1. C at the Σ5 (310)[001] symmetric tilt boundary in body-centred cubic Mo, interstitial, 1.27 solute atoms per nm²: r²SCAN d_min(C-Mo) 2.21 angstrom, q_Bader(C solute) -1.52 e, expansion normal to the boundary relative to the clean boundary 0.04 angstrom